First-principles data

hydrogenated amorphous silicon carbide (a-SiC:H, 42 at.% H, Si40C44H60 cell), reaction Si-H + HBr → Si-Br + H2 of one molecule with one Si-H bond, at one 1.49 Å bond picked for a low product, with the attacked Si bonded to 1 H and 3 C, and the leaving H to 1 Si, with the molecule beside it, before it reacts
functional: r2SCAN+rVV10
remark: the glass is a bond-switching model
Si–H distance (attacked atom to leaving atom): 1.53 Å
distance between the attacked Si and the Br of the molecule: 3.83 Å
distance between the Br of the molecule and the transferred H: 1.49 Å
internuclear distance r between the leaving and transferred H atoms: 1.25 Å